First-principles data

When TiMoCo2Ge2 [I-42d] is calculated with r2SCAN+rVV10, the calculated bandgap energy is 0.8 eV.

When ZnPtCrO3 [R3m] is calculated with r2SCAN+U, the calculated bandgap energy is 0.0 eV.

When lithium indium diselenide (LiInSe2) [Pna21] is calculated with HSE, the calculated bandgap energy is 2.6 eV. When LiInSe2 (Pna21) is measured, the band gap is 2.85 eV.

When PbNd2Si2Se8 [Cc] is calculated with HSE (remark: 4f levels left out), the calculated bandgap energy is 2.4 eV.

We ran r2SCAN+rVV10 on tin carbide (SnC) [P-3m1] and found that its calculated bandgap energy is 0.0 eV.

We ran DD-r2SCANH with spin-orbit coupling on Ca2SnS4 [I-4] and found that its calculated bandgap energy is 4.4 eV. When Ca2SnS4 (orthorhombic) is measured, the band gap is 2.32 eV.

We ran r2SCAN+rVV10 on Mn5PtAs2 [C2] and found that its calculated bandgap energy is 0.0 eV.

When RuNb2O6 [Pbcn] is calculated with r²SCAN, the calculated bandgap energy is 0.5 eV.